Calculated properties

the aqueous oxidation of the Si-H bond of Si(OH)-H on an edge of a ten-atom cage cut from silicon and capped with H, as on a (100) face (a cluster model of silicon) by H2O2 with HCl, 3 further explicit waters, etchant at 1 mol/L, its parts already together, an alternative to the lowest path found, one-step oxidation | ωB97M-V/SMD//B3LYP-D4 (remark: this method missed its lab check; probably too high, as this functional overestimates saddles with a long O-O bond) | free energy of activation ΔG_act (25 °C, max. rise from reactants or any prior minimum): 115.0 kJ/mol
GeH2(SiH3)-SiH3 + H2O2 reaction in water (Ge–Si bond oxidation, cluster model of SiGe), one-step oxidation at an etchant concentration of 1 mol/L, without further explicit waters | DLPNO-CCSD(T)/CBS//B3LYP-D4 plus ωB97M-V/SMD solvation (remark: this method missed its lab check; another saddle is lower in this method; ωB97M-V's barriers for Ge and SiGe are far above those from measured etch rates) | free energy of activation ΔG_act (25 °C, max. rise from reactants or any prior minimum): 168.4 kJ/mol | base-10 logarithm of the per-bond Eyring rate in s⁻¹ at 25 °C and an etchant concentration of 1 mol L⁻¹: -16.7
oxidation of the Ge–Si bond in GeH(SiH3)2-SiH3 (a cluster model of SiGe) by aqueous H2O2 in the presence of F⁻, 3 further explicit waters, etchant at 1 mol/L, its parts already together, a second alternative to the lowest path found, multistep oxidation | ωB97M-V/C-PCM//B3LYP-D4 (remark: this method missed its lab check; ωB97M-V's barriers for Ge and SiGe are far above those from measured etch rates) | free energy of activation ΔG_act (25 °C, max. rise from reactants or any prior minimum): 88.9 kJ/mol
Sn–O bond cleavage by HF in the tin silicate cluster model SnF3-OSi(OH)3 in aqueous solution, 3 extra explicit H2O, [etchant] = 1 M, incoming ligand coordinates to the metal first | PBE0-D3(BJ)/SMD//B3LYP-D4 (remark: this method missed its lab check; the metal has fewer neighbors than in many solids, so may react far more easily than its film; the metal may hold too few waters; ωB97M-V's barriers on metals are below measured ones; forms with a further bridge, which can be much lower, were left out) | free energy of activation ΔG_act (25 °C, max. rise from reactants or any prior minimum): 60.4 kJ/mol | base-10 logarithm of the per-bond Eyring rate in s⁻¹ at 25 °C and an etchant concentration of 1 mol L⁻¹: 2.2
the aqueous cleavage of the Si-O bond of Si(OH)3-OPO(OH)2 (a cluster model of phosphosilicate glass) by HF with HCl, 3 further explicit waters, etchant at 1 mol/L, its parts already together, an alternative to the lowest path found, associative path | r2SCAN-D4/SMD//B3LYP-D4 (remark: this method missed its lab check) | free energy of activation ΔG_act (25 °C, max. rise from reactants or any prior minimum): 45.8 kJ/mol
the aqueous cleavage of the Mo-O bond of MoO2(OH)-OMoO2OH (a cluster model of MoO3) by water, 4 further explicit waters, in pure water, hydrolysis | ωB97M-V/SMD//B3LYP-D4 (remark: this method missed its lab check; the metal has fewer neighbors than in many solids, so may react far more easily than its film; the metal may hold too few waters; ωB97M-V's barriers on metals are below measured ones; forms with a further bridge, which can be much lower, were left out) | free energy of activation ΔG_act (25 °C, max. rise from reactants or any prior minimum): 29.7 kJ/mol | log10 of the pseudo-first-order Eyring rate constant per bond in s⁻¹ at 25 °C in pure water: 7.6
OH⁻ attack on a Si(OSiH3)(OH)2-OSiH3 cluster representing SiO2 with Si–O bond rupture in aqueous medium, with 4 extra explicit water molecules and 1 M etchant, via an associative route | PBE0-D3(BJ)/SMD//B3LYP-D4 (remark: this method missed its lab check) | free energy of activation ΔG_act (25 °C, max. rise from reactants or any prior minimum): 71.4 kJ/mol | base-10 logarithm of the per-bond Eyring rate in s⁻¹ at 25 °C and an etchant concentration of 1 mol L⁻¹: 0.3
F⁻ attack on a SiH2(GeH3)-GeH3 cluster representing SiGe with Si–Ge bond rupture in aqueous medium, with 4 extra explicit water molecules and 1 M etchant, via an associative route | ωB97M-V/C-PCM//B3LYP-D4 (remark: this method missed its lab check; ωB97M-V's barriers for Ge and SiGe are far above those from measured etch rates) | free energy of activation ΔG_act (25 °C, max. rise from reactants or any prior minimum): 66.6 kJ/mol | base-10 logarithm of the per-bond Eyring rate in s⁻¹ at 25 °C and an etchant concentration of 1 mol L⁻¹: 1.1
reaction SiF3-SiH2OH + F⁻ (Si-Si cleavage, aqueous, Si cluster model), microsolvated by 3 extra waters, 1 mol/L etchant, associative route, not the most favorable path found | PBE0-D3(BJ)/SMD//B3LYP-D4 (remark: this method missed its lab check) | free energy of activation ΔG_act (25 °C, max. rise from reactants or any prior minimum): 95.7 kJ/mol
HF/HCl cleavage of the Si-O bond in Si(OH)2F-OH in water, 1 M pre-complexed etchant, +3 explicit H2O, associative route | DLPNO-CCSD(T)/CBS//B3LYP-D4 plus ωB97M-V/SMD solvation (remark: this method missed its lab check) | free energy of activation ΔG_act (25 °C, max. rise from reactants or any prior minimum): 47.6 kJ/mol | common logarithm of the transition-state theory (TST) rate per bond per second with 1 molar pre-associated etchant at 25 °C: 4.5
rupture of the Si–N linkage upon OH⁻ attack on Si(OH)3–NHSiH3 (a molecular model of silicon nitride) in aqueous media, with 4 extra explicit water molecules and 1 M etchant, via an associative route | r2SCAN-D4/SMD//B3LYP-D4 (remark: this method missed its lab check; ωB97M-V's Si-N barriers are far below those from measured etch rates) | free energy of activation ΔG_act (25 °C, max. rise from reactants or any prior minimum): 59.4 kJ/mol | base-10 logarithm of the per-bond Eyring rate in s⁻¹ at 25 °C and an etchant concentration of 1 mol L⁻¹: 2.4
the aqueous cleavage of the Zr-O bond of Zr(OH)3-OZr(OH)3 (a cluster model of ZrO2) by HF, 6 further explicit waters, etchant at 1 mol/L, a path on which the metal first binds the new group | LC-ωPBE-D3(BJ)/SMD//B3LYP-D4 (remark: this method missed its lab check; the vibrations don't confirm a saddle; the metal has fewer neighbors than in many solids, so may react far more easily than its film; the metal may hold too few waters; ωB97M-V's barriers on metals are below measured ones; forms with a further bridge, which can be much lower, were left out) | free energy of activation ΔG_act (25 °C, max. rise from reactants or any prior minimum): 46.3 kJ/mol | base-10 logarithm of the per-bond Eyring rate in s⁻¹ at 25 °C and an etchant concentration of 1 mol L⁻¹: 4.7
the aqueous cleavage of the Ge-Ge bond of GeH2-Ge on an edge of a ten-atom cage cut from germanium and capped with H, as on a (100) face (a cluster model of germanium) by water, 3 further explicit waters, in pure water, direct path with no adduct | PBE0-D3(BJ)/SMD//B3LYP-D4 (remark: this method missed its lab check; rough, as its top isn't a saddle; ωB97M-V's barriers for Ge and SiGe are far above those from measured etch rates) | free energy of activation ΔG_act (25 °C, max. rise from reactants or any prior minimum): 165.2 kJ/mol | log10 of the pseudo-first-order Eyring rate constant per bond in s⁻¹ at 25 °C in pure water: -16.1
the aqueous cleavage of the Si-O bond of Si(C(CH3)3)(CH3)2-OSiH3 (a cluster model of a silylated oxide or low-k film) by H3PO4, 3 further explicit waters, etchant at 1 mol/L, direct path with no adduct | ωB97M-V/SMD//B3LYP-D4 (remark: this method missed its lab check) | free energy of activation ΔG_act (25 °C, max. rise from reactants or any prior minimum): 127.9 kJ/mol | base-10 logarithm of the per-bond Eyring rate in s⁻¹ at 25 °C and an etchant concentration of 1 mol L⁻¹: -9.6 | log k2 (Eyring, per bond, k2 in M⁻¹ s⁻¹, 25 °C, infinite dilution): -9.6
the aqueous oxidation of the Si-Si bond of Si(SiH3)F2-SiH3 (a cluster model of silicon) by HO2⁻, 6 further explicit waters, etchant at 1 mol/L, multistep oxidation | PBE0-D3(BJ)/SMD//B3LYP-D4 (remark: this method missed its lab check; another of the molecules may react from a side branch more easily) | free energy of activation ΔG_act (25 °C, max. rise from reactants or any prior minimum): 24.2 kJ/mol | base-10 logarithm of the per-bond Eyring rate in s⁻¹ at 25 °C and an etchant concentration of 1 mol L⁻¹: 8.6
the aqueous cleavage of the Si-O bond of Si(CH3)2-O in the ring Si(CH3)2O(SiH2O) (a cluster model of a low-k organosilicate) by water, 3 further explicit waters, in pure water, associative path | ωB97M-V/SMD//B3LYP-D4 (remark: this method missed its lab check) | free energy of activation ΔG_act (25 °C, max. rise from reactants or any prior minimum): 52.9 kJ/mol | log10 of the pseudo-first-order Eyring rate constant per bond in s⁻¹ at 25 °C in pure water: 3.5
aqueous cleavage of the Si-N bond of Si(NH2)2(OH)-N(SiH3)2 (a cluster model of silicon nitride) by the HO2⁻ anion with its O-O bond intact, microsolvated by 3 extra waters, 1 mol/L etchant, associative route, not the most favorable path found | ωB97M-V/SMD//B3LYP-D4 (remark: this method missed its lab check; ωB97M-V's Si-N barriers are far below those from measured etch rates) | free energy of activation ΔG_act (25 °C, max. rise from reactants or any prior minimum): 56.4 kJ/mol
Si nitride Si-N scission by HF (Si(NHSiH3)(NH2)2-NH2 cluster, aqueous phase), with 3 extra explicit water molecules and 1 M etchant, via an associative route | LC-ωPBE-D3(BJ)/SMD//B3LYP-D4 (remark: this method missed its lab check; ωB97M-V's Si-N barriers are far below those from measured etch rates) | ΔG‡ at 25 °C (maximum rise in G from the reactants or any prior on- or off-path minimum): 28.9 kJ/mol | base-10 logarithm of the per-bond Eyring rate in s⁻¹ at 25 °C and an etchant concentration of 1 mol L⁻¹: 7.7
reaction of HF(aq) with the low-k SiOCH model cluster Si(OH)3-CH3 that cleaves the Si–C bond, microsolvated by 6 extra waters, 1 mol/L etchant, associative route, not the most favorable path found | r2SCAN-D4/SMD//B3LYP-D4 (remark: this method missed its lab check) | free energy of activation ΔG_act (25 °C, max. rise from reactants or any prior minimum): 150.9 kJ/mol
neutral Si–O bond hydrolysis in Si(OSiH3)F2–OSiH3 (SiO2 cluster model) in water, no added explicit water, 1 mol L⁻¹ etchant, direct reaction path bypassing any adduct | ωB97M-V/SMD//B3LYP-D4 (remark: this method missed its lab check) | free energy of activation ΔG_act (25 °C, max. rise from reactants or any prior minimum): 126.0 kJ/mol | log10 of the pseudo-first-order Eyring rate constant per bond in s⁻¹ at 25 °C in pure water: -9.3
aqueous cleavage of the Si-Si bond of Si(NH2)3-SiH3 (a cluster model of silicon-rich nitride) by F⁻, with 3 extra explicit water molecules and 1 M etchant, via an associative route | DLPNO-CCSD(T)/CBS//B3LYP-D4 plus ωB97M-V/SMD solvation (remark: this method missed its lab check) | free energy of activation ΔG_act (25 °C, max. rise from reactants or any prior minimum): 66.4 kJ/mol | base-10 logarithm of the per-bond Eyring rate in s⁻¹ at 25 °C and an etchant concentration of 1 mol L⁻¹: 1.2
aqueous cleavage of the Si-O bond of Si(OSiH3)3-OH (a cluster model of SiO2) by OH⁻ with N(CH3)4⁺, 1 M pre-complexed etchant, +3 explicit H2O, associative route | ωB97M-V/C-PCM//B3LYP-D4 (remark: this method missed its lab check) | free energy of activation ΔG_act (25 °C, max. rise from reactants or any prior minimum): 67.2 kJ/mol | common logarithm of the transition-state theory (TST) rate per bond per second with 1 molar pre-associated etchant at 25 °C: 1.0
aqueous cleavage of the Si-O bond of SiF-O at a bridgehead of the cage Si(OSiH2O)3SiH (a cluster model of SiO2) by HF, with 3 extra explicit water molecules and 1 M etchant, via an associative route | LC-ωPBE-D3(BJ)/SMD//B3LYP-D4 (remark: this method missed its lab check) | free energy of activation ΔG_act (25 °C, max. rise from reactants or any prior minimum): 57.5 kJ/mol | base-10 logarithm of the per-bond Eyring rate in s⁻¹ at 25 °C and an etchant concentration of 1 mol L⁻¹: 2.7
HF2⁻ attack on a SiF3-OSiH3 cluster representing SiO2 with Si–O bond rupture in aqueous medium, microsolvated by 3 extra waters, 1 mol/L etchant, associative route, not the most favorable path found | PBE0-D3(BJ)/SMD//B3LYP-D4 (remark: this method missed its lab check) | free energy of activation ΔG_act (25 °C, max. rise from reactants or any prior minimum): 25.5 kJ/mol